Simulation summary

Q: What does r²SCAN give for magnesium tantalum nitride (MgTa2N4) (space group P2/c, #13)?
A: The crystallographic density Dx is 8.64 g/cm^3, the formation energy ΔEcp relative to the most competing phases is 134 meV per atom and the cohesive energy is 6.42 eV per atom.

Q: What does r²SCAN give for intermetallic Au2ZnGa3 (space group P4/nmm, #129)?
A: The net spin moment is 0.00 μ_B/atom.

Q: What does r2SCAN+rVV10 give for Th2GeTe (space group R-3m, #166)?
A: The crystallographic density Dx is 9.22 g/cm^3, the formation energy ΔEcp relative to the most competing phases is -44 meV per atom, the cohesive energy is 5.99 eV per atom and the density of states at the Fermi energy is 0.44 per eV per atom.

Task: estimate the PBE0 result for lithium barium chloride (Li2BaCl4) (space group I422, #97).
Answer: volume per atom 25.2 Å³ per atom

Q: What does r2SCAN+U give for Cu3NiO4 (space group P-1)?
A: The max. atomic moment is 1.62 Bohr magnetons, the magnetization is 0.15 T and the energy advantage of parallel spin alignment over the best alternative arrangement is -35 meV per magnetic atom.

Q: What does r²SCAN give for BaMgS2 (space group Pnma)?
A: The shear modulus G is 28 GPa and the Young's modulus E is 71 GPa.

Q: What does r²SCAN give for niobium boride (Nb4B) (space group P4/nbm, #125)?
A: The crystallographic density Dx is 7.79 g/cm^3, the formation energy ΔEcp relative to the most competing phases is 312 meV per atom, the cohesive energy is 6.43 eV per atom and the density of states at the Fermi energy is 1.04 per eV per atom.

Q: What does r²SCAN give for Cd6BeCoCr16S32 (space group P3m1, #156)?
A: The crystallographic density Dx is 4.11 g/cm^3, the formation energy ΔEcp relative to the most competing phases is 17 meV per atom and the cohesive energy is 3.95 eV per atom.